Simulation summary

[PBEsol] SnSSe in R3m: mean atomic volume = 24.8 Å3/atom
[PET-MAD-S 1.6+D3(BJ) (machine-learned potential)] BAl2NP2 in P3m1: K_0 = 121 GPa